We ran PBEsol+DMFT on FePt3Ni4 (Immm) and found that its calculated band gap is 0.00 eV.
We ran DFT (PBEsol) on SrCaAuP (Cm) (remark: doubtful: it relaxed to a cell whose proportions differ from the given one's by over 8%) and found that its calculated band gap is 0.18 eV.
When InSn2Se4 (I-42d) is calculated with DFT (PBEsol), the formation energy is -0.40 eV per atom.
When the (111) surface of Pu3Ga (Pm-3m) (5.1 Å film) is calculated with hybrid DFT (HSE06) (remark: not the ground state; doubtful: differences from other cells or methods may come from unequal k-meshes, smearings or other settings), the largest spin moment on one atom is 5.273 μB.
When a Zr-for-Hf substitution (site 1 of 2) in Hf2GeSiO8 (Cmm2) (1/8 substitution) is calculated with DFT (PBEsol), the lattice constant a is 6.431 Å, the lattice constant b is 6.472 Å, the lattice constant c is 6.055 Å, the mean distance from the doped site to its 6 nearest neighbours is 2.074 Å and the change in volume per atom is 0.127 %.
When Lu4PdAuCu2 (Pm) is calculated with DFT (r2SCAN), the calculated band gap is 0.00 eV.
When Ti2CoAl (R3m) is calculated with DFT (PBEsol), the net magnetic moment is 0.02 μB per atom.
When a neutral Ba self-interstitial in Ba2Mg4GaSn3 (P-4m2) (30-atom supercell, elemental reference states) is calculated with DFT (r2SCAN) (remark: doubtful: the cell's symmetry or starting geometry may have kept it from a lower structure), the formation energy is 1.70 eV.